At the DFT (PBE) level, eta-AuSn4 (Ccce, #68) (-0.8% biaxial strain in the (010) plane) shows a maximum first-shell bond length around tin of 3.085 angstrom and a lattice strain perpendicular to the (010) planes of 0.805 %.

According to DFT (PBEsol), orthorhombic SnSiO4 (Cmmm, #65) has a maximum first-shell bond length around tin of 2.079 angstrom.

At the DFT (PBEsol) level, orthorhombic tin monosulfide (Pnma, #62) shows a maximum first-shell bond length around tin of 2.676 angstrom.

At the DFT (PBEsol) level, orthorhombic Au3PdCu4Sn4 (Amm2, #38) (-0.75% uniaxial strain along [100]) shows a maximum first-shell bond length around tin of 2.903 angstrom and a mean lateral strain ε_lat of 0.214 %.

At the DFT (PBE) level, Ag5CuSn2 (Pmm2) (-2.4% uniaxial strain along [100]) shows a maximum first-shell bond length around tin of 3.150 angstrom and a mean lateral strain ε_lat of 1.067 %.

At the DFT (PBE) level, monoclinic AuCu3Sn4 (P2/m, #10) (at 4.5 GPa) shows a maximum first-shell bond length around tin of 2.819 angstrom and a ΔV/V of -5.106 %.

At the DFT (PBEsol) level, triclinic SnGeSeS3 (P1, #1) (-1.5% uniaxial strain along [001]) shows a maximum first-shell bond length around tin of 2.539 angstrom and a mean lateral strain ε_lat of 0.777 %.

At the DFT (r2SCAN) level, Sn2S3Se (Imm2) (+1.2% uniaxial strain along [100]) shows a maximum first-shell bond length around tin of 2.704 angstrom and a mean lateral strain ε_lat of -0.267 %.

At the DFT (PBEsol) level, Sn2Ge3Se2Te3 (Cm) (-1.5% biaxial strain in the (001) plane) shows a maximum first-shell bond length around tin of 3.189 angstrom and a lattice strain perpendicular to the (001) planes of 0.853 %.

At the DFT (PBE) level, SnGe2Si3N8 (Pm) (+1% uniaxial strain along [010]) shows a maximum first-shell bond length around tin of 2.026 angstrom and a mean lateral strain ε_lat of -0.168 %.

According to DFT (r2SCAN), orthorhombic SnPb2SiGe4 (Amm2, #38) (-0.75% biaxial strain in the (010) plane) has a maximum first-shell bond length around tin of 2.660 angstrom and a lattice strain perpendicular to the (010) planes of 0.444 %.

At the DFT (PBE) level, Co2SnSi (Imm2) (-3% biaxial strain in the (100) plane) shows a maximum first-shell bond length around tin of 2.656 angstrom and a lattice strain perpendicular to the (100) planes of 2.424 %.

At the DFT (PBEsol) level, monoclinic Ag3Cu3Sn2 (Pm, #6) (+1.5% biaxial strain in the (001) plane) shows a maximum first-shell bond length around tin of 3.143 angstrom and a lattice strain perpendicular to the (001) planes of -2.695 %.

At the DFT (PBEsol) level, orthorhombic GeSiCSn (Pmm2, #25) shows a maximum first-shell bond length around tin of 2.258 angstrom.

At the DFT (PBE) level, orthorhombic iron distannide (Fmmm, #69) (-2% uniaxial strain along [001]) shows a maximum first-shell bond length around tin of 3.497 angstrom and a mean lateral strain ε_lat of 0.415 %.

At the DFT (r2SCAN) level, monoclinic SnSi3O8 (C2/m, #12) (-2% biaxial strain in the (010) plane) shows a maximum first-shell bond length around tin of 2.004 angstrom and a lattice strain perpendicular to the (010) planes of 1.228 %.

At the DFT (LDA) level, monoclinic SnSiGe2 (Cm, #8) (-1% uniaxial strain along [100]) shows a maximum first-shell bond length around tin of 2.612 angstrom and a mean lateral strain ε_lat of 0.218 %.

At the DFT (PBEsol) level, monoclinic SnGe7 (Cm, #8) (+1% biaxial strain in the (001) plane) shows a maximum first-shell bond length around tin of 2.645 angstrom and a lattice strain perpendicular to the (001) planes of -0.673 %.

At the DFT (PBEsol) level, orthorhombic Sn5Ge11 (Pmm2, #25) (-0.75% biaxial strain in the (010) plane) shows a maximum first-shell bond length around tin of 2.656 angstrom and a lattice strain perpendicular to the (010) planes of 0.495 %.

According to DFT (PBE), monoclinic PbSnSTe (C2/m, #12) (-0.5% uniaxial strain along [010]) has a maximum first-shell bond length around tin of 3.221 angstrom and a mean lateral strain ε_lat of 0.145 %.

According to DFT (PBEsol), monoclinic SnSi5Ge5C (Pm, #6) (+2% uniaxial strain along [100]) has a maximum first-shell bond length around tin of 2.224 angstrom and a mean lateral strain ε_lat of -0.500 %.

At the DFT (r2SCAN) level, SnGe (Imm2) (+2.4% uniaxial strain along [010]) shows a maximum first-shell bond length around tin of 2.790 angstrom and a mean lateral strain ε_lat of -0.557 %.

According to DFT (r2SCAN), orthorhombic Si3GeSn2 (Imm2, #44) has a maximum first-shell bond length around tin of 2.748 angstrom.

According to DFT (PBE), monoclinic Si7Ge4Sn3 (Cm, #8) (+3.6% biaxial strain in the (010) plane) has a maximum first-shell bond length around tin of 2.882 angstrom and a lattice strain perpendicular to the (010) planes of -1.465 %.

According to DFT (PBE), monoclinic Sn4Ge3 (C2/m, #12) (-1.2% biaxial strain in the (010) plane) has a maximum first-shell bond length around tin of 3.763 angstrom and a lattice strain perpendicular to the (010) planes of 1.627 %.

According to DFT (PBE), orthorhombic Nb3V3SnGe (Pmm2, #25) (-0.8% uniaxial strain along [010]) has a maximum first-shell bond length around tin of 2.897 angstrom and a mean lateral strain ε_lat of 0.234 %.

At the DFT (PBE) level, orthorhombic HfZr2SnO8 (Amm2, #38) (+0.5% biaxial strain in the (010) plane) shows a maximum first-shell bond length around tin of 2.087 angstrom and a lattice strain perpendicular to the (010) planes of -0.456 %.

At the DFT (PBEsol) level, orthorhombic Sn9Si7 (Cmm2, #35) shows a maximum first-shell bond length around tin of 2.775 angstrom.

At the DFT (LDA) level, monoclinic Ge9Sn2Si (Cm, #8) (+1.5% uniaxial strain along [001]) shows a maximum first-shell bond length around tin of 2.610 angstrom and a mean lateral strain ε_lat of -0.344 %.

According to DFT (PBE), SnSi3Ge4 (Pmm2) (-1% biaxial strain in the (001) plane) has a maximum first-shell bond length around tin of 2.633 angstrom and a lattice strain perpendicular to the (001) planes of 0.745 %.

According to rev-vdW-DF2, Sn2Cd2SeTe3 (Pmm2) (+1.2% uniaxial strain along [001]) has a maximum first-shell bond length around tin of 3.257 angstrom and a mean lateral strain ε_lat of -0.324 %.

According to DFT (PBE), orthorhombic Pb2TiSnO6 (Pmm2, #25) (-1.5% biaxial strain in the (100) plane) has a maximum first-shell bond length around tin of 2.188 angstrom and a lattice strain perpendicular to the (100) planes of 1.159 %.